Simulation summary

ωB97M-V//ωB97X-D3(BJ) run on production of OH⁻ plus TaO by dissociative attachment of a free electron to vapor-phase TaO(OH) (remark: not checked against measurements; spin-contaminated) finished: thermochemical threshold energy at 0 K = 3.29 eV
PBE0-D3(BJ)//ωB97X-D3(BJ) run on gas-phase dissociative electron attachment e⁻ + CuCp(CNMe) → CuCp⁻ + CNMe, CNMe: methyl isocyanide (remark: not checked against measurements; a structure keeps a stray imaginary mode) finished: thermochemical threshold energy at 0 K = 1.39 eV
ωB97M-V//ωB97X-D3(BJ) run on dissociative electron ionisation of an isolated SnFCl3 molecule giving neutral SnFCl2, Cl⁺ and 2 outgoing electrons (remark: not checked against measurements) finished: thermochemical threshold energy at 0 K = 16.55 eV
PBE0-D3(BJ)//ωB97X-D3(BJ) run on electron-induced cleavage of a free Y(SH)2 molecule into neutral Y(SH), the SH⁺ fragment ion and 2 outgoing electrons (remark: not checked against measurements) finished: thermochemical threshold energy at 0 K = 14.14 eV
CCSD(T)//ωB97X-D3(BJ) run on loss of Cl⁻ from SbCl2(SH) on gas-phase electron attachment to leave neutral SbCl(SH) (remark: not checked against measurements) finished: thermochemical threshold energy at 0 K = -0.19 eV
PBE0-D3(BJ)//ωB97X-D3(BJ) run on the gas-phase ion-pair formation e⁻ + MoMeF4 → MoF4⁻ + CH3⁺ + e⁻ (remark: not checked against measurements) finished: thermochemical threshold energy at 0 K = 9.48 eV
r2SCAN-D4//ωB97X-D3(BJ) run on the gas-phase dissociative ionization e⁻ + AlH(NH2)2 → Al(NH2)2 + H⁺ + 2 e⁻ (remark: not checked against measurements) finished: thermochemical threshold energy at 0 K = 17.15 eV
PBE0-D3(BJ)//ωB97X-D3(BJ) run on the gas-phase ion-pair formation e⁻ + Mo(O)Et → MoO⁻ + C2H5⁺ + e⁻ (remark: not checked against measurements; a ground state's spin is unsure) finished: thermochemical threshold energy at 0 K = 9.88 eV
ωB97M-V//ωB97X-D3(BJ) run on production of PF3⁻ plus IrCl(PF3) by dissociative attachment of a free electron to vapor-phase IrCl(PF3)2 (remark: not checked against measurements; includes a large, rough spin-orbit shift) finished: thermochemical threshold energy at 0 K = 2.69 eV
CCSD(T)//ωB97X-D3(BJ) run on neutral loss of NH2 on electron ionization of gaseous IrF3(NH2) (products: IrF3⁺ + NH2 + 2 e⁻) (remark: not checked against measurements; includes a large, rough spin-orbit shift; a ground state's spin is unsure) finished: thermochemical threshold energy at 0 K = 13.93 eV
ωB97M-V//ωB97X-D3(BJ) run on the gas-phase dissociative ionization e⁻ + RhCp(C4H6) → RhCp + 1,3-C4H6⁺ + 2 e⁻, ligand: butadiene (remark: not checked against measurements) finished: thermochemical threshold energy at 0 K = 11.81 eV
B2GP-PLYP-D3(BJ)//ωB97X-D3(BJ) run on gas-phase dissociative ionization e⁻ + PhNHMe → C7H8N (SMILES C[N]c1ccccc1) + H⁺ + 2 e⁻, parent molecule: N-methylaniline (remark: this method's mean absolute error is over its lab check's limit; spin-contaminated) finished: thermochemical threshold energy at 0 K = 17.44 eV